Computed values

Within r²SCAN, wurtzite Al0.67Sc0.33N with Ga on 16.7% of the cation sites ((0001) film at 0% biaxial strain, one quasi-random Al24Sc16Ga8N48 cell) (remark: the same calculation in r2SCAN+rVV10 missed its lab check) is found to have a thickness-mode electromechanical coupling coefficient kt² of 16.4 %.
wurtzite GaN with 16.7% Nd on the cation sublattice (zero external stress, random alloy modelled by one Ga40Nd8N48 SQS) was studied in HSE06 (remark: not checked against measurements), where its thickness-mode electromechanical coupling coefficient kt² equals 3.1 %.
wurtzite AlN alloyed with Ca at 2.08% of the metal sites and O at 2.08% of the non-metal sites (zero external stress, random alloy modelled by one Al47CaN47O SQS) was studied in PBEsol (remark: the same calculation in r2SCAN+rVV10 missed its lab check), where its thickness-mode electromechanical coupling coefficient kt² equals 8.2 %.
wurtzite GaN with 8.33% Y on the cation sublattice ((0001) film, ε_xx = ε_yy = +3%, single SQS cell (Ga44Y4N48)) was studied in LDA (remark: not checked against measurements), where its thickness-mode electromechanical coupling coefficient kt² equals 7.4 %.
Within r²SCAN, wurtzite Al0.75Sc0.25N with 8.33% Y on the cation sublattice ((0001) film, ε_xx = ε_yy = +3%, single SQS cell (Al32Sc12Y4N48)) (remark: the same calculation in r2SCAN+rVV10 missed its lab check) is found to have a thickness-mode electromechanical coupling coefficient kt² of 29.0 %.
wurtzite GaN with Sc on 33.3% of the cation sites ((0001) film at +3% biaxial strain, one quasi-random Ga32Sc16N48 cell) was studied in r2SCAN+rVV10 (remark: not checked against measurements), where its thickness-mode electromechanical coupling coefficient kt² equals 24.6 %.
wurtzite Al0.75Sc0.25N with Zn on 8.33% of the cation sites and Ti on 8.33% of the cation sites (stress-free, one quasi-random Al28Sc12Ti4Zn4N48 cell) was studied in LDA (remark: the same calculation in r2SCAN+rVV10 missed its lab check), where its thickness-mode electromechanical coupling coefficient kt² equals 22.7 %.
wurtzite AlN with 33.3% Dy on the cation sublattice (zero external stress, random alloy modelled by one Al32Dy16N48 SQS) was studied in LDA (remark: the same calculation in r2SCAN+rVV10 missed its lab check), where its thickness-mode electromechanical coupling coefficient kt² equals 14.4 %.
wurtzite AlN with Mg on 16.7% of the cation sites and Zr on 16.7% of the cation sites ((0001) film at +2% biaxial strain, one quasi-random Al32Mg8Zr8N48 cell) was studied in r2SCAN+rVV10 (remark: this method missed its lab check), where its thickness-mode electromechanical coupling coefficient kt² equals 28.4 %.
Within PBEsol, calcium- and hafnium-codoped wurtzite GaN, with 16.7% and 16.7% of cation sites occupied, respectively ((0001) film, ε_xx = ε_yy = -2%, single SQS cell (Ga32Ca8Hf8N48)) (remark: not checked against measurements) is found to have a thickness-mode electromechanical coupling coefficient kt² of 2.3 %.
Within r²SCAN, calcium- and silicon-codoped wurtzite GaN, with 8.33% and 8.33% of cation sites occupied, respectively ((0001) film, ε_xx = ε_yy = -2%, single SQS cell (Ga40Ca4Si4N48)) (remark: not checked against measurements) is found to have a thickness-mode electromechanical coupling coefficient kt² of 0.5 %.
wurtzite Al0.75Sc0.25N with B on 8.33% of the cation sites ((0001) film at 0% biaxial strain, one quasi-random Al32Sc12B4N48 cell) was studied in r²SCAN (remark: the same calculation in r2SCAN+rVV10 missed its lab check), where its thickness-mode electromechanical coupling coefficient kt² equals 14.8 %.
lithium- and tantalum-codoped wurtzite AlN, with 4.17% and 4.17% of cation sites occupied, respectively (zero external stress, random alloy modelled by one Al44Li2Ta2N48 SQS) was studied in HSE06 (remark: the same calculation in r2SCAN+rVV10 missed its lab check), where its thickness-mode electromechanical coupling coefficient kt² equals 9.7 %.
Within r²SCAN, wurtzite AlN with Sc on 50% of the cation sites ((0001) film at -1% biaxial strain, one quasi-random Al24Sc24N48 cell) (remark: the same calculation in r2SCAN+rVV10 missed its lab check) is found to have a thickness-mode electromechanical coupling coefficient kt² of 31.5 %.
Within PBEsol, wurtzite ZnO with 8.33% Be on the cation sublattice ((0001) film, ε_xx = ε_yy = -2%, single SQS cell (Zn44Be4O48)) (remark: not checked against measurements) is found to have a thickness-mode electromechanical coupling coefficient kt² of 3.9 %.
Within PBEsol, wurtzite AlN with carbon and oxygen impurities occupying 2.08% and 2.08% of the anion sublattice, respectively (fully relaxed Al48CN46O supercell) (remark: the same calculation in r2SCAN+rVV10 missed its lab check) is found to have a thickness-mode electromechanical coupling coefficient kt² of 6.2 %.
wurtzite GaN with 16.7% Y on the cation sublattice ((0001) film, ε_xx = ε_yy = +2%, single SQS cell (Ga40Y8N48)) was studied in LDA (remark: not checked against measurements), where its thickness-mode electromechanical coupling coefficient kt² equals 9.8 %.
Within r²SCAN, calcium- and hafnium-codoped wurtzite AlN, with 16.7% and 16.7% of cation sites occupied, respectively ((0001) film, ε_xx = ε_yy = +2%, single SQS cell (Al32Ca8Hf8N48)) (remark: the same calculation in r2SCAN+rVV10 missed its lab check) is found to have a thickness-mode electromechanical coupling coefficient kt² of 16.6 %.
Within LDA, wurtzite GaN with 25% Sc on the cation sublattice, the Sc atoms filling neighboring basal planes in turn (fully relaxed Ga36Sc12N48 supercell) (remark: not checked against measurements) is found to have a thickness-mode electromechanical coupling coefficient kt² of 2.1 %.
zinc- and zirconium-codoped wurtzite GaN, with 8.33% and 8.33% of cation sites occupied, respectively (zero external stress, random alloy modelled by one Ga40Zn4Zr4N48 SQS) was studied in HSE06 (remark: not checked against measurements), where its thickness-mode electromechanical coupling coefficient kt² equals 3.6 %.
Within LDA, wurtzite AlN with 16.7% Y on the cation sublattice ((0001) film, ε_xx = ε_yy = +1%, single SQS cell (Al40Y8N48)) (remark: the same calculation in r2SCAN+rVV10 missed its lab check) is found to have a thickness-mode electromechanical coupling coefficient kt² of 14.6 %.
wurtzite AlN with 33.3% La on the cation sublattice ((0001) film, ε_xx = ε_yy = 0%, single SQS cell (Al32La16N48)) was studied in r2SCAN+rVV10 (remark: this method missed its lab check), where its thickness-mode electromechanical coupling coefficient kt² equals 3.4 %.
Within r²SCAN, magnesium- and zirconium-codoped wurtzite GaN, with 4.17% and 4.17% of cation sites occupied, respectively (zero external stress, random alloy modelled by one Ga44Mg2Zr2N48 SQS) (remark: not checked against measurements) is found to have a thickness-mode electromechanical coupling coefficient kt² of 2.2 %.
Within PBEsol, wurtzite Al0.67Sc0.33N with 12.5% In on the cation sublattice (zero external stress, random alloy modelled by one Al26Sc16In6N48 SQS) (remark: the same calculation in r2SCAN+rVV10 missed its lab check) is found to have a thickness-mode electromechanical coupling coefficient kt² of 19.6 %.